Relaxed structures from a DFT study of the reaction AlCl3* → AlCl2* + Cl* on Al-terminated θ-CuAl2(001) precovered with 2.2 hfac per nm²

They can include metastable forms and reference structures, such as a clean host or a free molecule. Learned potentials proposed many of the starting structures, and made any amorphous part.

A slab (Al80C20Cu30F24H4O8), relaxed in rev-vdW-DF2 with the first 60 atoms held:
166
Lattice="13.5152 0 0 0 13.5152 0 0 0 25" pbc="T T F"
Al 2.275 0.068 6
Al 5.474 0.428 6
Al 13.447 2.275 6
Al 3.131 2.635 6
Al 7.681 2.771 6
Al 10.88 3.131 6
Al 5.338 4.978 6
Al 8.537 5.338 6
Al 13.087 5.474 6
Al 2.771 5.834 6
Al 10.744 7.681 6
Al 0.428 8.041 6
Al 4.978 8.177 6
Al 8.177 8.537 6
Al 2.635 10.384 6
Al 5.834 10.744 6
Al 10.384 10.88 6
Al 0.068 11.24 6
Al 8.041 13.087 6
Al 11.24 13.447 6
Cu 0 0 7.218
Cu 9.461 1.352 7.218
Cu 5.406 2.703 7.218
Cu 1.352 4.055 7.218
Cu 10.812 5.406 7.218
Cu 6.758 6.758 7.218
Cu 2.703 8.109 7.218
Cu 12.164 9.461 7.218
Cu 8.109 10.812 7.218
Cu 4.055 12.164 7.218
Al 3.987 0.924 8.435
Al 7.186 1.284 8.435
Al 11.736 1.419 8.435
Al 1.419 1.779 8.435
Al 9.393 3.627 8.435
Al 12.591 3.987 8.435
Al 3.627 4.122 8.435
Al 6.826 4.482 8.435
Al 1.284 6.33 8.435
Al 4.482 6.69 8.435
Al 9.033 6.826 8.435
Al 12.232 7.186 8.435
Al 6.69 9.033 8.435
Al 9.889 9.393 8.435
Al 0.924 9.529 8.435
Al 4.122 9.889 8.435
Al 12.096 11.736 8.435
Al 1.779 12.096 8.435
Al 6.33 12.232 8.435
Al 9.529 12.591 8.435
Cu 0 0 9.653
Cu 9.461 1.352 9.653
Cu 5.406 2.703 9.653
Cu 1.352 4.055 9.653
Cu 10.812 5.406 9.653
Cu 6.758 6.758 9.653
Cu 2.703 8.109 9.653
Cu 12.164 9.461 9.653
Cu 8.109 10.812 9.653
Cu 4.055 12.164 9.653
Al 5.51 0.449 10.728
Al 10.964 3.12 10.713
Al 8.023 13.132 10.716
Al 3.128 2.579 10.832
Al 2.83 5.821 10.767
Al 0.377 8.026 10.846
Al 4.988 8.194 10.801
Al 8.206 8.545 10.792
Al 2.592 10.423 10.769
Al 5.821 10.729 10.825
Al 11.25 13.413 10.848
Al 2.269 0.044 10.934
Al 0.008 2.262 10.872
Al 7.705 2.78 10.912
Al 5.416 4.973 10.877
Al 8.552 5.326 10.878
Al 13.076 5.463 10.909
Al 10.752 7.696 10.864
Al 10.385 10.878 10.889
Al 0.023 11.278 10.889
Cu 9.517 1.383 12.103
Cu 10.821 5.455 12.111
Cu 2.651 8.131 12.11
Cu 8.077 10.868 12.063
Cu 4.104 12.197 12.09
Cu 0.05 0.012 12.186
Cu 5.484 2.747 12.156
Cu 1.354 4.054 12.17
Cu 6.799 6.75 12.162
Cu 12.151 9.534 12.173
Al 6.423 12.488 12.926
Al 11.83 1.657 12.993
Al 3.674 4.273 13.007
Al 1.034 9.76 13.027
Al 4.146 0.955 13.065
Al 9.61 3.631 13.122
Al 1.234 6.392 13.064
Al 4.452 6.793 13.093
Al 9.067 7.052 13.148
Al 6.683 9.064 13.112
Al 4.137 9.902 13.093
Al 9.427 12.675 13.053
Al 9.775 9.617 13.322
Al 7.321 1.399 13.39
Al 1.238 1.922 13.444
Al 12.617 4.168 13.427
Al 6.651 4.667 13.45
Al 11.858 7.443 13.379
Al 12.352 11.809 13.448
Al 2 12.187 13.444
O 2.772 1.19 14.307
O 8.159 3.882 14.297
O 13.299 6.718 14.281
O 10.657 12.034 14.307
O 10.56 7.196 14.718
O 0.215 1.961 14.937
C 7.773 2.64 15.032
O 5.683 4.795 14.968
C 10.22 10.787 15.01
O 13.191 11.283 14.956
C 13.011 5.477 15.067
C 2.45 13.463 15.073
F 1.876 5.566 15.216
F 10.149 2.549 15.284
F 8.175 12.011 15.319
F 4.849 13.385 15.261
C 10.747 6.348 15.774
C 12.587 10.444 15.816
C 0.351 1.046 15.919
C 8.946 2.284 15.932
C 6.601 2.804 15.921
C 5.713 3.812 15.881
C 11.82 5.56 15.941
C 11.27 10.175 15.856
C 9.061 11.15 15.933
C 3.663 13.126 15.937
C 1.315 0.117 16
C 0.711 5.36 15.976
F 1.027 9.122 16.015
F 3.409 3.404 16.174
F 8.413 6.239 16.167
F 11.623 0.43 16.308
F 8.93 0.98 16.259
F 8.36 10.044 16.276
F 3.675 11.818 16.273
F 0.814 4.174 16.572
H 10.91 9.455 16.59
H 6.49 2.04 16.693
C 0.05 9.767 16.741
C 4.537 3.846 16.825
H 11.841 4.906 16.816
C 9.626 6.429 16.776
H 1.267 12.911 16.816
C 12.715 1.019 16.892
F 0.76 6.309 16.933
F 3.758 0.322 17.079
F 9.012 2.986 17.08
F 9.429 11.765 17.076
F 12.326 2.264 17.266
F 4.27 5.098 17.255
F 9.568 7.663 17.347
F 12.991 8.855 17.544
F 0.704 10.662 17.527
F 9.741 5.53 17.764
F 4.7 3.056 17.904
F 12.987 0.317 18.009
